Crystal & System & Functional & Remark & Fermi level position above the GaN VBM where the stable charge state changes between 0 and -1 [eV] \\
\hline
N dangling bond (backed by two Si) near the interface of Si3N4 on the polar faces of GaN & N-face (000-1) GaN/a-Si3N4 interface 2, 1.8 Å into the Si3N4 & HISS & one site in one model; the same calculation in HSE06 missed its lab check & 1.85 \\